Calculated properties

r²SCAN+rVV10 predicts that P63/mmc Ta2GaC(0001) on Fm-3m MgO(100) has a shortest distance across of 2.48 Å and an interface dipole of 2.58 eV.

r²SCAN+rVV10 with HSE06 band edges gives ML MoTe₂ in contact with RuAl(110) (remark: this method failed a lab check: a barrier's change between two contacts, against spectra) an electron barrier of 0.659 eV and a hole barrier of 0.717 eV.

r²SCAN+rVV10 gives the Ir(110)/K₂Se₃(100) interface, coincidence cell 2 (remark: this method failed a lab check: work of separation) a work of separation of 2.05 J/m².

r²SCAN+rVV10 gives Imm2 Cu2GeTe3(101) on P63/mmc GaS(0001) a shortest distance across of 2.33 Å and an interface dipole of 0.154 eV.

r²SCAN+rVV10 gives the Ra(110)/CuAlTe₂(110) interface (remark: this method failed a lab check: work of separation) a work of separation of 1.10 J/m².

r²SCAN+rVV10 with HSE06 band edges predicts that ML PtSe₂ in contact with Pt(100) (remark: this method failed a lab check: a barrier's change between two contacts, against spectra) has an electron barrier of 1.12 eV and a hole barrier of 0.619 eV.

r²SCAN+rVV10 with HSE06 band edges predicts that CuGaS₂(110) covered by Gd₃NbO₇(100), coincidence cell 2 (remark: 4f levels left out) has a valence offset (film less substrate) of -2.29 eV and a conduction offset (film less substrate) of -0.213 eV.

r²SCAN+rVV10 with HSE06 band edges predicts that Cu₂ZnGeS₄(001) covered by ferroelectric orthorhombic ZrO₂(100) has a valence offset (film less substrate) of -3.33 eV and a conduction offset (film less substrate) of 0.511 eV.